Simulation summary

| Formula | System | Functional | Remark | log10 of the reaction rate per bond in s⁻¹ at 400 °C, in equilibrium with the gas at 1 bar | log10 of the reaction rate per bond in s⁻¹ at 900 °C, in equilibrium with the gas at 1 bar |
|---|---|---|---|---|---|
| amorphous CaMgSi2O6 | reaction Si-O + HF → Si-F + H-O of one molecule with one Si-O bond, at one 1.65 Å bond picked as typical, with the attacked Si bonded to 4 O, and the leaving O to 2 Si at an angle of 121° to the bond | transition-state theory on r2SCAN+rVV10 | not checked against measurements; a learned potential made the glass; other bonds change too; the search is unsure in glasses with a metal; rough, as the saddle's unstable mode wasn't resolved; no tunnelling or back reaction | -2.8 | 0.7 |
| amorphous-phase Zn<sub>2</sub>SiO<sub>4</sub> | reaction Si-O + NH3 → Si-NH2 + H-O of one molecule with one Si-O bond, scission of one typical 1.64 Å bond, first shell of attacked Si: 4 O, of departing O: 1 Si + 2 Zn, O-centered angles involving this bond 121° and 125° | transition-state theory on r2SCAN+rVV10 | not checked against measurements; a learned potential made the glass; other bonds change too; the search is unsure in glasses with a metal; the highest of 2 saddles; rough, as the saddle's unstable mode wasn't resolved; a higher saddle may lie on the way; no tunnelling or back reaction | -12.3 | -5.1 |